First-principles data

With r2SCAN ΔSCF on r2SCAN+rVV10 geometries, we obtain for a surface Ir atom (bonded to 9 Ir, and to Br of the adsorbate; 1.2 Å below the adsorbate-free surface's top heavy atom; one of 2 alike) beside intact adsorbed SiBr4 on Ir(111), with a quarter layer of O in fcc hollows (2×2) (coverage 0.98 per nm²) (remark: its lab check passed, but had no case like this; at best metastable, as a reacted form is lower) an E<sub>B</sub>(Ir 4f7/2) (E<sub>F</sub> = 0, calibrated to one experimental line) of 60.46 eV, an Ir 4f7/2 binding energy shift relative to the substrate peak of -0.35 eV, an Ir 4f7/2 CLS in the initial-state approximation, relative to the substrate peak of -0.43 eV and an Ir 4f7/2 final-state shift vs. the substrate line of 0.08 eV.